Calculations on the band of the N-H stretch of hydrogen-bonded NH bonded to two Si (the lower in wavenumber of 2 such; one mode per cell) at the reacting site after the step N-H* + SiMe3Cl → N-SiMe2Cl* + CH4 on β-Si3N4(0001) with 6.0 NH2/nm² and 6.0 NH/nm² (1.5 nm² surface cell) with DFT-PBEsol (remark: not checked against measurements; the product may have lower forms; rough, from few k-points) yield an infrared intensity per cell, sum of the two in-plane polarizations of 1700 km/mol. Calculations on the band of the bend of SiH bonded to three Si (6 modes per cell) at the reacting site after the step AsH3(g) → AsH2* + H* (at two bonded surface atoms (bare Si and bare Si)) on otherwise H-saturated Si(110) surface (1.3 nm² surface cell) with DFT-PBEsol (remark: not checked against measurements; the product may have lower forms) yield a per-cell infrared absorption intensity for light polarized normal to the surface of 3.8 km/mol. Calculations on the band of the Si-O stretch of O bonded to Hf and Si (mixed with the Hf-O stretch of O bonded to Hf and Si; one mode per cell) at the reacting site after the step O-HfCl3* + H2O → O-HfCl2(OH)* + HCl (earlier: HfCl4 binds at O-H and loses Cl as HCl) on (101) surface of α-cristobalite SiO2 with 4.9 Q³ silanols/nm² (1.6 nm² surface cell) with DFT-PBEsol (remark: not checked against measurements; the product may have lower forms; rough, from few k-points) yield an infrared intensity per cell, sum of the two in-plane polarizations of 460 km/mol. Calculations on the band of the C-C stretch of CH3 bonded to C (mixed with the rock of CH3 bonded to C; one mode per cell) at the reacting site after the step AsH2C(CH3)3(g) → AsHC(CH3)3* + H* (at two bonded surface atoms (bare Al and bare As)) on clean AlAs(110) (1.4 nm² surface cell) with DFT-PBEsol (remark: not checked against measurements; the product may have lower forms) yield a per-cell infrared absorption intensity for light polarized normal to the surface of 1.2 km/mol.